1. Bi$_{2}$In$_{6}$Pd [P-62m, No. 189]: r2SCAN+rVV10 imaginary dielectric function ε$_{2}$ (interband only) at 3 eV 10, imaginary dielectric function ε$_{2}$ (interband only) at 5 eV 3.4
2. AuCuTe$_{2}$Se$_{2}$ [P2/c, No. 13]: r²SCAN imaginary dielectric function ε$_{2}$ (interband only) at 3 eV 9.0, imaginary dielectric function ε$_{2}$ (interband only) at 5 eV 7.0
3. Pd$_{2}$TiSr [P4/mmm, No. 123]: r²SCAN imaginary dielectric function ε$_{2}$ (interband only) at 3 eV 7.8, imaginary dielectric function ε$_{2}$ (interband only) at 5 eV 7.0
4. PtIrCrV [Pmmm, No. 47]: r²SCAN imaginary dielectric function ε$_{2}$ (interband only) at 0.5 eV 35, imaginary dielectric function ε$_{2}$ (interband only) at 0.75 eV 31, imaginary dielectric function ε$_{2}$ (interband only) at 1 eV 28, imaginary dielectric function ε$_{2}$ (interband only) at 1.25 eV 29, imaginary dielectric function ε$_{2}$ (interband only) at 1.5 eV 29, imaginary dielectric function ε$_{2}$ (interband only) at 2 eV 35
5. ordered Ag$_{2}$Te$_{0.5}$S$_{0.5}$ [C2/c, No. 15]: r²SCAN imaginary dielectric function ε$_{2}$ (interband only) at 3 eV 6.6, imaginary dielectric function ε$_{2}$ (interband only) at 5 eV 8.6
6. Zn$_{7}$Ni$_{3}$ [C2/m, No. 12]: r²SCAN imaginary dielectric function ε$_{2}$ (interband only) at 3 eV 23, imaginary dielectric function ε$_{2}$ (interband only) at 5 eV 9.1
7. VLaSi$_{3}$ [P6$_{3}$/mmc, No. 194]: r²SCAN imaginary dielectric function ε$_{2}$ (interband only) at 3 eV 23, imaginary dielectric function ε$_{2}$ (interband only) at 5 eV 14
8. GaIr$_{2}$BaSi [P4/nmm, No. 129]: r²SCAN imaginary dielectric function ε$_{2}$ (interband only) at 0.5 eV 43, imaginary dielectric function ε$_{2}$ (interband only) at 0.75 eV 46, imaginary dielectric function ε$_{2}$ (interband only) at 1 eV 27, imaginary dielectric function ε$_{2}$ (interband only) at 1.25 eV 21, imaginary dielectric function ε$_{2}$ (interband only) at 1.5 eV 22, imaginary dielectric function ε$_{2}$ (interband only) at 2 eV 17
9. YPS [Pnma, No. 62]: r²SCAN imaginary dielectric function ε$_{2}$ (interband only) at 0.5 eV 0.60, imaginary dielectric function ε$_{2}$ (interband only) at 0.75 eV 3.0, imaginary dielectric function ε$_{2}$ (interband only) at 1 eV 3.2, imaginary dielectric function ε$_{2}$ (interband only) at 1.25 eV 3.1, imaginary dielectric function ε$_{2}$ (interband only) at 1.5 eV 2.9, imaginary dielectric function ε$_{2}$ (interband only) at 2 eV 4.8
10. Al$_{3}$TiZr$_{2}$ [P6$_{3}$/mmc, No. 194]: r²SCAN imaginary dielectric function ε$_{2}$ (interband only) at 3 eV 14, imaginary dielectric function ε$_{2}$ (interband only) at 5 eV 8.6
11. Heusler AlTaRu$_{2}$ [Fm-3m, No. 225]: r²SCAN imaginary dielectric function ε$_{2}$ (interband only) at 0.5 eV 0.89, imaginary dielectric function ε$_{2}$ (interband only) at 0.75 eV 5.4, imaginary dielectric function ε$_{2}$ (interband only) at 1 eV 8.5, imaginary dielectric function ε$_{2}$ (interband only) at 1.25 eV 12, imaginary dielectric function ε$_{2}$ (interband only) at 1.5 eV 16, imaginary dielectric function ε$_{2}$ (interband only) at 2 eV 20
12. AlAgMgY [F-43m, No. 216]: r²SCAN imaginary dielectric function ε$_{2}$ (interband only) at 0.5 eV 8.3, imaginary dielectric function ε$_{2}$ (interband only) at 0.75 eV 11, imaginary dielectric function ε$_{2}$ (interband only) at 1 eV 22, imaginary dielectric function ε$_{2}$ (interband only) at 1.25 eV 29, imaginary dielectric function ε$_{2}$ (interband only) at 1.5 eV 21, imaginary dielectric function ε$_{2}$ (interband only) at 2 eV 13